First-principles data

revPBE gives Ta3Mo3N4 (P4mm) a N(E) within ~0.4 eV of E_F of 0.352 states/eV per atom.

optB88-vdW gives CaCuP (P63/mmc) (remark: doubtful) a N(E) within ~0.4 eV of E_F of 0.110 states/eV per atom.

GGA-PBE predicts that Mo2CrN3 (P-6m2) has a N(E) within ~0.4 eV of E_F of 0.653 states/eV per atom.

r²SCAN gives a Br atom occupying a Te lattice site (BrTe) in NiAs-type CrTe (P63/mmc) (8.33% Br-doped) a N(E) within ~0.4 eV of E_F of 0.402 states/eV per atom, a near-E_F spin polarization of 98.35 %, a total spin moment m_s of the cell of 49 Bohr magnetons and a largest local spin magnetic moment μ_spin of 3.924 Bohr magnetons.

GGA-PBEsol predicts that TiHfCN (P4mm) has a N(E) within ~0.4 eV of E_F of 0.266 states/eV per atom, a G_VRH of 199.5 GPa, an isotropic Young's modulus in the Voigt–Reuss–Hill (VRH) scheme of 479.8 GPa, a single-crystal elastic constant C11 of 534.5 GPa, a single-crystal elastic constant C12 of 173.2 GPa and a single-crystal elastic constant C13 of 111.5 GPa.

WC gives W (Im-3m) a N(E) within ~0.4 eV of E_F of 0.493 states/eV per atom.

DFT-LDA predicts that MgZnSe2 (P4/mmm) (remark: doubtful) has a N(E) within ~0.4 eV of E_F of 0.148 states/eV per atom.

AM05 gives neutral Mg on the Sn site (MgSn) in MgCu4Sn (F-43m) (24-atom host supercell) a N(E) within ~0.4 eV of E_F of 0.324 states/eV per atom.

GGA-PBE predicts that L10 IrMn (P4/mmm) has a N(E) within ~0.4 eV of E_F of 1.061 states/eV per atom and a largest local spin magnetic moment μ_spin of 2.428 Bohr magnetons.

GGA-PBEsol predicts that Ge substituting for Si (site 1 of 4) in NbZrTi2Si4 (Pm) (25% Ge) has a N(E) within ~0.4 eV of E_F of 0.440 states/eV per atom.

GGA-PBEsol predicts that Ti2ZrNbSi8 (Cm) has a N(E) within ~0.4 eV of E_F of 0.339 states/eV per atom.

GGA-PBEsol gives a Cu atom occupying a Pt lattice site (CuPt) (site 3 of 4) in Pt2PbO4 (P-1) (on 1 of 8 sublattice sites) a N(E) within ~0.4 eV of E_F of 0.349 states/eV per atom.

GGA-PBE gives a neutral Si-on-Ti antisite in TiNiSi2 (P4/mmm) (32-atom cell) a N(E) within ~0.4 eV of E_F of 0.498 states/eV per atom.

DFT-LDA predicts that a neutral N monovacancy (VN) (next to 2 Ti and 4 Zr) in ZrTiN2 (P4/mmm) (32-atom host supercell) has a N(E) within ~0.4 eV of E_F of 0.412 states/eV per atom.

r²SCAN predicts that Sc2AlGa3 (R-3m) has a N(E) within ~0.4 eV of E_F of 0.441 states/eV per atom and an excess enthalpy over a mechanical mixture of Fd-3m ScAl2 and Fd-3m ScGa2 of -19.30 meV atom⁻¹.

rev-vdW-DF2 gives TaWS3Se (P3m1) (remark: doubtful) a N(E) within ~0.4 eV of E_F of 0.351 states/eV per atom.